Simulation summary

LDA predicts that perovskite-structured SrTiO3 ((110) film clamped to the lattice of LaNiO3, space group Imma, pseudocubic axes a ≤ b) (remark: not checked against measurements; functionals disagree on whether it's polar; omits the quantum motion that keeps real SrTiO3 non-polar) has an ionic polarization P_ion (nominal charges) of 0.0 μC/cm².

r2SCAN+rVV10 gives Sr-site-substituted SrTiO3 in the perovskite structure (4 Ca per 8 f.u.) (one quasi-random cell, (001) film clamped to the lattice of SrVO3, space group Pm, pseudocubic axes a ≤ b) (remark: not checked against measurements; the perovskite cell's tilts and polarity may come from its cation order; for one orientation of the dopants; the cell is polar, so this may be a frozen ferroelectric's response; omits the quantum motion that keeps real SrTiO3 non-polar; includes local shifts around the defects) an ionic polarization P_ion (nominal charges) of 18.0 μC/cm².

LDA predicts that perovskite-structured SrTiO3 ((110) epitaxial film at a biaxial misfit strain of -1%, C2/m phase, pseudocubic axes chosen so that a ≤ b) (remark: not checked against measurements; functionals disagree on whether it's polar; omits the quantum motion that keeps real SrTiO3 non-polar) has an ionic polarization P_ion (nominal charges) of 0.0 μC/cm².

PBEsol gives anatase TiO2 with 1 Al for Ti and 1 Cl for O in 8 formula units (lowest arrangement found, stress-free, space group P1, the ideal anatase cell's axes a ≤ b) (remark: not checked against measurements; the cell is polar, so this may be a frozen ferroelectric's response; includes local shifts around the defects) an ionic polarization P_ion (nominal charges) of 7.7 μC/cm².

LDA gives perovskite-type SrTiO3 with 1 Sr atom and 1 O atom removed from a cell of 4 formula units (lowest-energy configuration found, zero stress, space group Cm, pseudocubic axes with a ≤ b ≤ c) (remark: not checked against measurements; functionals disagree on whether it's polar; the cell is polar, so this may be a frozen ferroelectric's response; omits the quantum motion that keeps real SrTiO3 non-polar; includes local shifts around the defects) an ionic polarization P_ion (nominal charges) of 21.9 μC/cm².

LDA predicts that a rutile cell of 8 TiO2 formula units in which 2 Ga and 1 W occupy Ti sites (zero-stress geometry in C2/m, lowest-energy atomic arrangement found, directions of the perfect rutile cell, taking a ≤ b) (remark: not checked against measurements; functionals disagree on whether it's polar; its symmetry isn't settled; undoped rutile TiO2 comes out much too soft; includes local shifts around the defects) has an ionic polarization P_ion (nominal charges) of 0.0 μC/cm².

PBEsol gives silicon-alloyed rutile TiO2 containing 2 Si in place of Ti per 8 formula units (one SQS realization, zero-stress geometry, s.g. Cm, axes in the parent rutile setting with a ≤ b) (remark: not checked against measurements; the cell is polar, so this may be a frozen ferroelectric's response; undoped rutile TiO2 comes out much too soft; includes local shifts around the defects) an ionic polarization P_ion (nominal charges) of 2.9 μC/cm².

PBEsol gives a rutile cell of 8 TiO2 formula units in which 2 Sc and 1 Mo occupy Ti sites (lowest-energy atomic arrangement found, Imm2 after optimization at zero stress, referred to ideal rutile axes a ≤ b) (remark: not checked against measurements; the cell is polar, so this may be a frozen ferroelectric's response; undoped rutile TiO2 comes out much too soft; includes local shifts around the defects) an ionic polarization P_ion (nominal charges) of 15.1 μC/cm².

LDA predicts that Ti-site-substituted SrTiO3 in the perovskite structure (1 Hf per 4 f.u.) ((001) layer biaxially strained by +2%, P1 space group, pseudocubic a axis no longer than b) (remark: not checked against measurements; for one orientation of the dopants; the cell is polar, so this may be a frozen ferroelectric's response; omits the quantum motion that keeps real SrTiO3 non-polar; includes local shifts around the defects) has an ionic polarization P_ion (nominal charges) of 20.4 μC/cm².

PBEsol gives perovskite SrTiO3 ((111) film clamped to the lattice of SrMoO3, space group Cc, pseudocubic axes a ≤ b ≤ c) (remark: not checked against measurements; functionals give different space groups; the cell is polar, so this may be a frozen ferroelectric's response; omits the quantum motion that keeps real SrTiO3 non-polar) an ionic polarization P_ion (nominal charges) of 19.9 μC/cm².

LDA gives Sr-site-substituted SrTiO3 in the perovskite structure (1 Mg per 4 f.u.) (stress-free, space group Pm, pseudocubic axes a ≤ b ≤ c) (remark: not checked against measurements; the cell is polar, so this may be a frozen ferroelectric's response; omits the quantum motion that keeps real SrTiO3 non-polar; includes local shifts around the defects) an ionic polarization P_ion (nominal charges) of 40.2 μC/cm².

PBEsol predicts that Sr-site-substituted SrTiO3 in the perovskite structure (3 Ba per 4 f.u.) (lowest arrangement found, (001) film clamped to the lattice of SrVO3, space group P4mm, pseudocubic axes a ≤ b) (remark: not checked against measurements; functionals give different forms of the perovskite cell; for one orientation of the dopants; the cell is polar, so this may be a frozen ferroelectric's response; omits the quantum motion that keeps real SrTiO3 non-polar; includes local shifts around the defects) has an ionic polarization P_ion (nominal charges) of 42.0 μC/cm².